DFT results

crystal & space group & system & method & remark & result & experiment \\
\hline
Pt2Se3Te & - & neutral Te vacancy in a sheet, 24-atom cell, from the pure elements & DFT (PBE) & doubtful: it includes the strain energy of another functional's geometry & defect formation energy 1.4 eV & - \\
orthorhombic B$_2$Ru$_2$Th(001) & Fddd & film thickness 10.0 Å & r2SCAN+SOC & - & density of states N(E) averaged over approximately E$_F$ ± 0.2 eV 0.336 states/eV per atom & - \\
trigonal S$_3$SeW$_2$ & P3m1 & - & HSE06@PBE & - & calculated largest E$_g$ near the Fermi energy 1.151 eV; calculated E$_{LUMO}$ − E$_{HOMO}$ 1.151 eV & - \\
clinoenstatite-type GeMgO$_3$(001) & - & film thickness 10.2 Å & DFT-LDA & doubtful: it includes the strain energy of another functional's geometry & surface energy γ 1.3 J m⁻² & - \\
hexagonal Al$_9$BaFe$_2$ & P6/mmm & - & DFT (PBE) & doubtful & density of states N(E) averaged over approximately E$_F$ ± 0.4 eV 0.522 states/eV per atom & - \\
rhombohedral C$_3$Ge$_3$Si$_2$ & R3m & - & PBE0 & doubtful: the step to a band edge, which was taken from another method's bands, may not hold here & calculated band gap 1.2 eV & - \\
rhombohedral CdF$_4$Sr(11$\bar{2}$0) & R$\bar{3}$m & film thickness 7.9 Å & revTPSS & - & E$_{vac}$ − E$_{CBM}$ 2.3 eV & - \\
ZrSi2-type HfSi$_2$ & - & - & r2SCAN meta-GGA & doubtful: it includes the strain energy of another functional's geometry & heat of formation -0.6 eV per atom & - \\
TiHfCN & R3m & - & DFT (PBEsol) & - & unit-cell edge length a 3.126 Å; unit-cell edge length c 15.24 Å; crystal density 9.746 g/cm^3; mean nearest-neighbor separation 2.186 Å; shortest interatomic distance 2.159 Å & - \\
trigonal CoNi$_2$O$_3$ & P$\bar{3}$m1 & - & DFT (PBEsol) & - & density of states N(E) averaged over approximately E$_F$ ± 0.2 eV 1.100 states/eV per atom; DOS spin polarization near E$_F$ -38.05 %; maximum local spin moment 2.239 μ_B & - \\
orthorhombic Ge$_3$NiPd$_2$TaTi$_2$ & Amm2 & - & DFT-LDA & doubtful: it includes the strain energy of another functional's geometry & heat of formation -0.6 eV per atom & - \\
rhombohedral CdCl$_2$ & R$\bar{3}$m & sheet, N = 2 layers & PBEsol+D3(BJ) & - & E$_{vac}$ − E$_{CBM}$ 3.8 eV & - \\
tetragonal As$_2$Fe$_2$Sr & I4/mmm & neutral arsenic antisite on the iron site, pure-element reservoirs, 25-atom supercell & SevenNet-0 (machine-learned potential) & - & defect formation energy 1.4 eV & - \\
trigonal S$_3$SeTaW & P3m1 & - & r2SCAN+D3(BJ) & - & density of states N(E) averaged over approximately E$_F$ ± 0.4 eV 0.361 states/eV per atom & - \\
NbTe$_4$W & - & sheet & DFT (PBEsol) & - & workfunction 5.0 eV & - \\
hexagonal NZr(10$\bar{1}$0) & P6$_3$/mmc & film thickness 11.0 Å & rev-vdW-DF2 & - & workfunction 4.2 eV & NZr (Fm-3m): work function 3.9 eV \\